substitutional Ca_Hf defect at the (010) 180° domain wall of Pca2_1 Hf0.5Zr0.5O2, Pbca-like DW, reversed tetragonal mode, in-register polar layers, c-layered cations, q = -2, defect at nonpolar parent position (0, 0, 0), A_DW = 53 Å² per defect / r²SCAN+rVV10 / shortest Ca bond length at the most stable site at the domain wall 2.20 Å / Q_B(Ca), lowest-energy site at the wall 1.58 e / d_min(Ca) in the preferred domain 2.20 Å / Bader charge on Ca in the energetically favored domain 1.58 e